DFT results

| Formula | Space group | Method | Result |
|---|---|---|---|
| C14H12N4PbS2 | Pc | r2SCAN+rVV10 | elastic stiffness C46 1.2 GPa |
| La2Mg4FeCu intermetallic | Amm2 | r2SCAN meta-GGA | elastic stiffness C44 26.3 GPa; elastic stiffness C55 27.7 GPa; elastic stiffness C66 47.2 GPa |
| C12H26Br2N2O2 | P-1 | r2SCAN+rVV10 | elastic stiffness C44 9.0 GPa; elastic stiffness C55 6.1 GPa; elastic stiffness C66 10.8 GPa; elastic stiffness C14 -1.2 GPa; elastic stiffness C15 0.1 GPa; elastic stiffness C16 -6.0 GPa |
| Li2C2N8·2H2O | P-1 | r2SCAN+rVV10 | elastic stiffness C45 -0.9 GPa; elastic stiffness C46 -3.5 GPa; elastic stiffness C56 -1.7 GPa |